DFT results

| Compound | Space group | Theory | Remark | Energy of mixing from BaSe and PbSe in the Fm-3m structure [meV/atom] |
|---|---|---|---|---|
| Ba3PbSe4 | Pm-3m | DFT-LDA | doubtful: the cell and its end members may not have kept one structure | 26.20 |